DFT results

compound  space group  case  method  remark  result
Al2Bi2Sr  No. 194  -  PET-OMAD-S (machine-learned potential)  -  lowest q = 0 optical phonon frequency ν_opt (minus sign if imaginary) 32.88 cm-1
Fe4GeSi3Y2  No. 38  -  DFT (PBEsol)  without LO-TO splitting  highest optical phonon frequency at Γ 432 cm-1
Al3AsGaN3  No. 8  under 8 GPa pressure  SevenNet-0 (machine-learned potential)  without LO-TO splitting  highest optical phonon frequency at Γ 646 cm-1
Pt2ScTi  No. 123  -  PET-OMat-S (machine-learned potential)  -  formation energy from the elements -1.0 eV/atom
AlSnS2  I4/mcm  -  TM  -  near-Fermi-level density of states (DOS, window half-width ≈ 0.4 eV) 0.309 states/eV per atom
CuSb2  No. 58  -  r²SCAN+SOC  -  volume 23 Å³/atom
AlCo2Ge2  No. 164  (0001) plane strained biaxially by +2%  WC  -  near-Fermi-level density of states (DOS, window half-width ≈ 0.2 eV) 0.369 states/eV per atom
MgPt5  Cmmm  +1.5% uniaxial strain along [100], other dimensions held  HISS  -  near-Fermi-level density of states (DOS, window half-width ≈ 0.2 eV) 0.467 states/eV per atom